Calculated properties

Ta4IrCu3 (space group Pmmm, #47) ([010] axis strained uniaxially by +0.75%) was studied in optB86b-vdW, where its density of electronic states g(E) within roughly 0.2 eV on either side of the Fermi level equals 0.751 states/eV per atom.

Within HSE06+BSE, Pb2AlNbO6 (space group Fm-3m, #225) is found to have an index of refraction at 589 nm (excitons included) of 2.628.

Within MS2, TiNb3CN3 (space group P3m1, #156) ([11-20] axis strained uniaxially by -1.2%) is found to have a density of electronic states g(E) within roughly 0.2 eV on either side of the Fermi level of 0.414 states/eV per atom.

ScCrIr6 (space group P4/mmm, #123) was studied in SevenNet-l3i5 (machine-learned potential), where its E_form equals -0.41 eV/atom.

Within r²SCAN+D3(BJ), C7H5BrTe2 (space group P21) is found to have a computed bandgap of 0.51 eV.

AgZnAlSe3 (space group Cc, #9) was studied in GAM (remark: doubtful: it includes the strain energy of another functional's geometry), where its E_form equals -0.33 eV/atom.

AsNi2GaO6 (space group R3, #146) (fixed SbNi2GaO6 cell) was studied in DFT-PBEsol, where its GH equals 56.41 GPa, its isotropic Young's modulus in the Voigt–Reuss–Hill (VRH) scheme equals 148.8 GPa, its C11 equals 256.2 GPa, its C12 equals 109.9 GPa, its C13 equals 70.82 GPa and its C33 equals 223.2 GPa.

Within DFT-PBEsol, TaW3Se5Te3 (space group P3m1) (remark: doubtful: it includes the strain energy of another functional's geometry) is found to have an E_form of -0.18 eV/atom.

Within DFT-PBEsol, GeTeF6 (space group R-3, #148) is found to have an a of 6.061 Å, a c lattice constant of 14.85 Å, a ρ of 3.315 g/cc, an average nearest-neighbor distance of 2.099 Å, a shortest F nearest-neighbour distance of 2.085 Å and a maximum first-shell F–neighbour separation r_max of 2.201 Å.

Within hybrid DFT (HSE06), Mn2Al (space group I4/mmm, #139) is found to have a density of electronic states g(E) within roughly 0.2 eV on either side of the Fermi level of 0.791 states/eV per atom, a Fermi velocity averaged over the Fermi surface of 3.162 10⁵ m/s, a GH of 142.5 GPa, an isotropic Young's modulus in the Voigt–Reuss–Hill (VRH) scheme of 349.1 GPa, a C11 of 384.5 GPa and a C12 of 64.22 GPa.

TiCoNiCu (space group Pmmm) was studied in DFT (r2SCAN), where its E_form equals -0.23 eV/atom.

Within hybrid DFT (HSE06), Ca2Al2O5 (space group Ima2) (at 4 GPa) is found to have a computed bandgap of 5.43 eV.

Within DFT (LDA), SnW3Se5Te3 (space group P3m1, #156) is found to have a volume per atom of 22.7 A^3/atom.

Within PET-OMAD-S (machine-learned potential), Cd4HgZnS6 (space group P3m1, #156) is found to have a C44 of 15.16 GPa, a ν_VRH of 0.371, a speed of sound (longitudinal, polycrystalline) of 3.999 km s⁻¹, a vt (polycrystal) of 1.812 km s⁻¹ and an elastic Debye temperature θD of 211.1 K.

Within SCAN, TiMnRh2 (space group P4/mmm) (on the lattice of ScMnRh2) is found to have a total magnetic moment per atom of 1.23 μ_B/atom.

Ti5IrGa2 (space group I4/mmm) was studied in DFT-PBEsol, where its density of electronic states g(E) within roughly 0.2 eV on either side of the Fermi level equals 0.664 states/eV per atom, its GH equals 68.68 GPa, its isotropic Young's modulus in the Voigt–Reuss–Hill (VRH) scheme equals 179.2 GPa, its C11 equals 261.2 GPa, its C12 equals 95.71 GPa and its C13 equals 121.4 GPa.

Within DFT-PBEsol, 3C-silicon carbide (space group F-43m, #216) is found to have an a of 4.356 Å, a ρ of 3.222 g/cc, an average nearest-neighbor distance of 1.886 Å, a shortest C nearest-neighbour distance of 1.886 Å and a maximum first-shell C–neighbour separation r_max of 1.886 Å. As measured, it has a = 4.359 Å (β (fcc)) and a density of 3.21 g/cm³ (β (3C), 293 K).

Co2NiRuAl4 (space group Pmm2, #25) was studied in DFT-PBEsol, where its E_form equals -0.65 eV/atom.

octafluoronaphthalene (C10F8) ([010] axis strained uniaxially by +0.8%) was studied in PET-OMat-S+D3(BJ) (machine-learned potential), where its strain-induced change in total energy equals -0.001 meV/atom and its uniaxial stress σ (positive in tension) equals -0.017 GPa.

Within DFT (r2SCAN), Cs2NbCl4I2 (space group I4/mmm, #139) is found to have an a of 7.871 Å, a c lattice constant of 10.43 Å, a ρ of 3.878 g/cc and an average nearest-neighbor distance of 2.820 Å.

BeCaO2 (space group I-42d, #122) was studied in hybrid DFT (HSE06), where its volume per atom equals 10.2 A^3/atom.

Ba5SrLa2In8 (space group I4/mmm) was studied in vdW-DF, where its computed bandgap equals 0.00 eV.

Within HSE06+D3, C3H7PO2 (space group P-1, #2) (P = 4 GPa) is found to have an a of 5.314 Å, a lattice constant b of 6.078 Å, a c lattice constant of 7.257 Å, a ρ of 1.634 g/cc, an average nearest-neighbor distance of 1.198 Å and a shortest H nearest-neighbour distance of 1.084 Å.

Within MACE-MPA-0 (machine-learned potential), UPSe (space group P4/nmm, #129) ([001] axis strained uniaxially by +1.6%) is found to have a strain-induced change in total energy of 1.272 meV/atom and a uniaxial stress σ (positive in tension) of 1.232 GPa.